DFT results

DFT-r2SCAN gives interstitial nitrogen (Nᵢ) in β-Si₃N₄ (net spin 1 μB at charge 0 and 0 μB at charge -1, in a metastable form at charge -1) (remark: from an extrapolated curve; such barriers missed their lab check, and real ones can be far lower) a classical hole capture barrier at charge -1 from the configuration coordinate diagram of 0.46 eV. DFT-r2SCAN predicts that a pair made of hydrogen at an interstitial site and nitrogen at an interstitial site (Hᵢ–Nᵢ) in monoclinic HfO₂ (net spin 1 μB at charge +1 and 0 μB at charge 0, in a metastable form at charge +1) (remark: one charge is never the lowest (negative U); the host also self-traps holes; from an extrapolated curve; such barriers missed their lab check, and real ones can be far lower) has a classical hole capture barrier at charge 0 from the configuration coordinate diagram of 0.05 eV and a Marcus activation energy for hole capture by the defect in charge state 0 of 0.08 eV. HISS gives a pair made of indium at the gallium position and a vacant nitrogen site (InGa–VN) in wurtzite GaN (P6₃mc) (net spin 0 μB at charge +3 and 1 μB at charge +2) (remark: from an extrapolated curve; such barriers missed their lab check, and real ones can be far lower) an E_b,n (classical, CC diagram, q = +3 before capture) of 1.71 eV. DFT-r2SCAN gives rhenium at a substitutional site (ReSi) in c-Si (net spin 1 μB at charge 0 and 0 μB at charge -1) (remark: from an extrapolated curve; such barriers missed their lab check, and real ones can be far lower) a classical hole capture barrier at charge -1 from the configuration coordinate diagram of 0.17 eV. HISS predicts that sulfur at the silicon position (SSi) in 4H-SiC (on the quasi-cubic site of Si, net spin 0 μB at charge +2 and 1 μB at charge +1) (remark: the same atoms are lower as another defect; such barriers missed their lab check, and real ones can be far lower) has a classical hole capture barrier at charge +1 from the configuration coordinate diagram of 0.26 eV.